* monoclinic In2Ge2O7: r2SCAN r2SCAN gap without the coupling 2.75 eV [observed: band gap 4.43 eV]
* C16H36I8N4O4Pb3 (space group P-1): r2SCAN r2SCAN gap without the coupling 3.48 eV
* Bi2Se3 (space group R-3c): r2SCAN r2SCAN gap without the coupling 0.86 eV [observed: Bi2Se3 (tetradymite, R-3m): band gap 0.27 eV (298 K)]
* Br1 Cl2 Sc2 (space group C2/m): r2SCAN r2SCAN gap without the coupling 0.69 eV
* C10H12N2O3S (space group P-1): r2SCAN r2SCAN gap without the coupling 2.45 eV
* O12 S3 Y2 (space group C2/c): r2SCAN r2SCAN gap without the coupling 6.11 eV
* LaPaN2Se (space group I4mm): r2SCAN r2SCAN gap without the coupling 1.78 eV
* Ca3 Sb4 Sr2 (space group P21/c): r2SCAN r2SCAN gap without the coupling 0.31 eV